Computed values

PBEsol predicts that LaIrSb (I41md) has an electron-phonon resistivity at 300 K of 109.5 micro-ohm cm.

LDA gives Mg2ZnCdO4 (I-4) a ΔEf of -2.20 eV/atom.

r2SCAN gives MoIr2Al (P4/mmm) (on the lattice of MoNi2Al) an average nearest-neighbor distance of 2.509 Å and an avg. NN distance at the Ir site (12 neighbors) of 2.595 Å.

PET-OMAD-S (machine-learned potential) gives tetragonal tin monophosphide a bulk modulus of 57 GPa.

optB88-vdW gives Ni3SnN (Pm-3m) (ε_biax = +3% in the (111) plane, all other strains zero) a lowest zone-center optical phonon frequency (negative if imaginary) of -43.22 cm-1.

HSE06 gives K2AgIrCl6 (P-3m1) (remark: without LO-TO splitting) a highest Γ-point phonon frequency of 323 cm-1.

LDA gives Mg2Zn3Se5 (I4/mmm) a mean atomic volume of 18.9 Å³ per atom.

HSE06 predicts that CaAgCuSi2 (I-4m2) (under an applied pressure of 6 GPa) has a lowest zone-center optical phonon frequency (negative if imaginary) of 119.8 cm-1.

DD-r2SCANH predicts that Cd2Be2S3Se (R3m) has a calculated band gap of 3.19 eV.

HSE06 predicts that WC-type molybdenum mononitride (P-6m2) (remark: without LO-TO splitting) has a highest Γ-point phonon frequency of 531 cm-1.

PBEsol gives Hf3Al2B4 (R32) (+0.8% [1-100] uniaxial strain) a lowest zone-center optical phonon frequency (negative if imaginary) of 113.6 cm-1.

SevenNet-0 (machine-learned potential) predicts that AlBiO3 (C2/m) ((001) plane strained biaxially by -1%) has a mean atomic volume of 12.3 Å³ per atom.

r2SCAN gives Hg3MgZn3Se7 (P1) a calculated band gap of 0.81 eV.

r2SCAN gives TaSi5C4Ge2 (P3m1) (remark: without LO-TO splitting) a highest Γ-point phonon frequency of 839 cm-1.

PBEsol predicts that YLu5WO12 (P1) has a bulk modulus of 159 GPa.

HSE06 gives cubic BaFeO3 (Pm-3m) (at 6 GPa) (remark: without LO-TO splitting) a highest Γ-point phonon frequency of 474 cm-1.